hexagonal ordered Sn0.25Si0.75 in P-6m2, neutral tin vacancy (V_Sn), 32-atom cell, Si-rich; PET-OMat-S (machine-learned potential); formation energy: 2.1 eV
chalcopyrite LiInTe2 in I-42d, neutral H interstitial, 32-atom cell, from the pure elements; r2SCAN+D3(BJ)-ATM (remark: doubtful: it includes the strain energy of another functional's geometry); formation energy: 2.0 eV
MnRh2O4 in Fd-3m, neutral Rh vacancy, 28-atom cell, from the pure elements; r²SCAN (remark: doubtful); formation energy: 1.7 eV
trigonal Mg3Zn3S5Se in P3m1, neutral antisite selenium on the sulfur sublattice (Se_S) (site 5 of 5), 36-atom cell, from the pure elements; r²SCAN; formation energy: 0.2 eV
trigonal beryllium cadmium zinc sulfide BeCdZn2S4 in P3m1, neutral cadmium vacancy (V_Cd), 32-atom cell, from the pure elements; SevenNet-l3i5 (machine-learned potential); formation energy: 2.9 eV
tetragonal ordered Cd0.5Hg0.5I2 in P-4m2, neutral hydrogen interstitial (H_i), 24-atom cell, from the pure elements; PET-MAD-S 1.6+D3(BJ) (machine-learned potential); formation energy: 1.2 eV
triclinic Zr8C3N5 in P1, neutral antisite carbon on the nitrogen sublattice (C_N) (site 5 of 5), 32-atom cell, from the pure elements; r²SCAN (remark: doubtful: it includes the strain energy of another functional's geometry); formation energy: 1.9 eV
triclinic Ge3Si4 in P1, neutral antisite germanium on the silicon sublattice (Ge_Si) (site 4 of 8), 28-atom cell, Si-rich; GGA-PBE; formation energy: 0.0 eV
B20 nickel monosilicide, neutral carbon interstitial (C_i), 32-atom cell, Si-rich; PET-MAD-S 1.6 (machine-learned potential); formation energy: 2.9 eV
trigonal hafnium niobium aluminum carbide HfNbAlC in P-3m1, neutral antisite hafnium on the niobium sublattice (Hf_Nb), 32-atom cell, from the pure elements; GGA-PBEsol; formation energy: -0.4 eV
Rb4TiSe4 in P-43m, neutral Rb vacancy, 36-atom cell, from the pure elements; GGA-PBE (remark: doubtful: it includes the strain energy of another functional's geometry); formation energy: 2.9 eV
TaNbN2 in Imm2, neutral Nb vacancy, 32-atom cell, from the pure elements; LDA; formation energy: 4.0 eV
Hg3SeTe2 in P3m1, neutral H interstitial, 24-atom cell, from the pure elements; LDA (remark: doubtful: it includes the strain energy of another functional's geometry); formation energy: 0.6 eV
monoclinic silver diphosphide in P21/c, neutral phosphorus vacancy (V_P) (5-fold site), 24-atom cell, P-rich; PET-OMat-S (machine-learned potential); formation energy: 1.3 eV
trigonal Bi3Te2Se in P3m1, neutral tellurium vacancy (V_Te) (site 4 of 4), 36-atom cell, from the pure elements; PET-OMat-S+D3(BJ) (machine-learned potential); formation energy: 1.9 eV
monoclinic titanium tantalum silicide Ti3TaSi8 in Cm, neutral silicon vacancy (V_Si) (site 1 of 6), 24-atom cell, from the pure elements; PET-OMat-S (machine-learned potential); formation energy: 0.6 eV
rhombohedral nickel(II) oxide in R-3m, neutral interstitial oxygen (O_i), 28-atom cell, O-rich; GGA-PBEsol; formation energy: 1.5 eV
monoclinic tin platinum telluride SnPtTe4 in P2/m, neutral interstitial platinum (Pt_i), 24-atom cell, from the pure elements; GGA-PBEsol; formation energy: 0.4 eV
Si4CGe3 in Amm2, neutral Ge-on-Si antisite (next to 4 Ge), 32-atom cell, from the pure elements; GGA-PBEsol; formation energy: 0.2 eV
orthorhombic ordered W0.25Mo0.75Te2 in Pmm2, neutral molybdenum vacancy (V_Mo) (site 1 of 3), 24-atom cell, from the pure elements; GGA-PBE (remark: doubtful: it includes the strain energy of another functional's geometry); formation energy: 2.7 eV
hexagonal WSiC2 in P63mc, neutral silicon vacancy (V_Si), 32-atom cell, from the pure elements; LAK (remark: doubtful: it includes the strain energy of another functional's geometry); formation energy: 3.6 eV
rock-salt lead(II) selenide in Fm-3m, neutral selenium vacancy (V_Se), 32-atom cell, Se-rich; GGA-PBE; formation energy: 2.2 eV
L12 Ag3In, neutral antisite silver on the indium sublattice (Ag_In), 32-atom cell, In-rich; LAK (remark: doubtful: it includes the strain energy of another functional's geometry); formation energy: -0.8 eV
monoclinic ordered Ga0.4Al0.6Sb in Cm, neutral antisite aluminum on the gallium sublattice (Al_Ga) (site 2 of 2), 30-atom cell, from the pure elements; MACE-MPA-0 (machine-learned potential); formation energy: 0.0 eV
rhombohedral zirconium niobium carbide ZrNb3C4 in R-3m, neutral boron interstitial (B_i), 32-atom cell, from the pure elements; GGA-PBE; formation energy: 3.1 eV
monoclinic ZnSnAsP in Cc, neutral antisite phosphorus on the tin sublattice (P_Sn), 32-atom cell, from the pure elements; SevenNet-l3i5 (machine-learned potential); formation energy: 0.9 eV
CoCuSi4 in R-3m, neutral Co interstitial, 24-atom cell, from the pure elements; LDA (remark: doubtful: it includes the strain energy of another functional's geometry); formation energy: -0.8 eV
trigonal magnesium cadmium zinc sulfide MgCdZnS3 in P3m1, neutral hydrogen interstitial (H_i), 24-atom cell, from the pure elements; LDA (remark: doubtful: it includes the strain energy of another functional's geometry); formation energy: 1.6 eV
monoclinic HfGe2Si3N8 in C2, neutral germanium vacancy (V_Ge), 28-atom cell, from the pure elements; r2SCAN+rVV10 (remark: doubtful: it includes the strain energy of another functional's geometry); formation energy: 5.8 eV
tetragonal silver tetrafluoroaurate in I4/mcm, neutral antisite silver on the gold sublattice (Ag_Au), 24-atom cell, from the pure elements; GGA-PBEsol; formation energy: -0.2 eV
trigonal indium gallium aluminum nitride In4GaAlN6 in P3m1, neutral indium vacancy (V_In) (site 3 of 4), 36-atom cell, from the pure elements; GGA-PBE (remark: doubtful: it includes the strain energy of another functional's geometry); formation energy: 5.4 eV
rhombohedral intermetallic Lu2FeAl3 in R-3m, neutral lutetium vacancy (V_Lu), 24-atom cell, from the pure elements; GGA-PBE; formation energy: 2.2 eV